Calculated properties

cubic Cu (space group Fm-3m, cubic), foreign Ge atom on the (111) crystal face, unreconstructed, with the A step (close-packed, with a square microfacet), on the vicinal (557) surface with terraces 12.4 Å wide, one Ge per 7.6 Å of step; r²SCAN+rVV10 on rescaled PBEsol geometries (remark: this method missed its lab check; sensitive to the k-mesh); step binding energy (most stable step site vs. most stable terrace site, positive if the step is favored) 0.14 eV; change in step line energy upon Ge segregation from the terrace to the step edge -19 meV/Å; log₁₀ of the step/terrace Boltzmann population ratio per site at 25 °C (lowest-energy site of each, dilute limit) 2.4; log₁₀ of the step/terrace Boltzmann population ratio per site at 200 °C (lowest-energy site of each, dilute limit) 1.5; log₁₀ of the step/terrace Boltzmann population ratio per site at 400 °C (lowest-energy site of each, dilute limit) 1.1
Si₂H₆(ads) → SiH₃SiH₂(ads) + H(ads) on Si-terminated CoSi₂(111), PF₃-precovered at 1.8 nm⁻², 1.12 nm² cell; optB88-vdW//rev-vdW-DF2 (remark: not checked against measurements; an adsorbed state may be short-lived); ΔE_rxn (species adsorbed separately) -0.59 eV
Si dangling bond (backed by three O) with added NH2 near the interface of SiO2 on Si0.75Ge0.25(110) strained to Si, 4.3 Å into the amorphous SiO2 from interface 2; r2SCAN (remark: one site in one model; the site was built around H, so may be tight; a lower structure may be missing; not checked against measurements); ΔE of passivation with N₂ and H₂ molecular references at EF = E_midgap(Si₀.₇₅Ge₀.₂₅), negative = exothermic -3.45 eV; passivation ΔE (exothermic negative) for reaction with NH₃ giving off 1/2 H₂, Fermi level at gap center of Si₀.₇₅Ge₀.₂₅ -2.46 eV
a-Ga-Zn-O (cation ratio Ga:Zn = 1:2), O atom (bonded to 1 Ga and 2 Zn; 2.79 Å from the defect) at an O vacancy holding one H (charge -1; as H on metal; the missing O was bonded to 1 Ga and 2 Zn; nearest metals Zn at 1.5 Å, Ga at 1.6 Å, Zn at 1.9 Å, Ga at 3.2 Å and Zn at 3.2 Å); r2SCAN (remark: such values missed their lab check; a learned potential made the glass; metals trap two of the electrons, and in HSE06 such forms are almost never as stable as charge +1; the sign means little, as η is near 1); nuclear quadrupole coupling constant C_Q of ¹⁷O 4.10 MHz; asymmetry ηQ of the quadrupole coupling tensor 0.93
ClF₃ at the mono-Cl-terminated Si(111) surface, one Cl per topmost Si, coverage 0.87 per nm², intact; r²SCAN+rVV10 (remark: at best metastable, as a reacted form is lower in r2SCAN+rVV10); minimum nonbonded Cl(ads)···Cl(surf) distance 3.08 angstrom; largest change in d(Cl–F) from the free to the adsorbed molecule 0.009 angstrom
cubic RhAl (space group Pm-3m, cubic), vacancy-mediated migration of Na, on Rh's site, paired with a vacancy of Rh; RPBE on r²SCAN geometries (remark: the same calculation in r2SCAN missed its lab check; an upper bound); Q at fixed vacancy concentration 3.01 eV
wurtzite AlN (space group P63mc), Ti on Al's site next to Zn on Al's site, charge -1, spin 1/2, about Cs symmetry, nucleus: Al with 4 N at 1.86 to 1.89 Å, 3.01 Å from the atom with the most spin, mean of 2 alike; HSE06; ²⁷Al nuclear quadrupole coupling constant (NQCC) -3.33 MHz; asymmetry of the EFG tensor 0.70; Voronoi atomic spin population ρ 0.004 electrons; s-orbital spin population in the atom's PAW sphere 0.001 electrons; Np↑ − Np↓ in the atom's PAW sphere 0.001 electrons; Nd↑ − Nd↓ in the atom's PAW sphere 0.001 electrons
Ge-Ge scission by HF₂⁻(aq) (Ge model cluster: Ge(GeH₃)(OH)₂-GeH₃), 4 further explicit waters, etchant at 1 mol/L, associative path; ωB97M-V/C-PCM//B3LYP-D4 (remark: this method missed its lab check); G_rel of the product complex (25 °C, reference: infinitely separated reactants) 9.0 kJ mol⁻¹